r2SCAN meta-GGA run on L21 Rh2MnAl finished: shear modulus μ = 94 GPa, modulus of elasticity = 243 GPa
PBEsol against the same mixture relaxed again run on CoMn3MoN5 (No. 186), compare: mixture finished: E(compound) − E(competing-phase mixture) in PBEsol = -6 meV/atom
r2SCAN meta-GGA run on MnFe4Te4 (No. 25) finished: magnetic moment per atom = 0.0 μB per atom
r2SCAN+rVV10 run on Er6PtI10 (P-1) finished: V/N = 36 Å³ per atom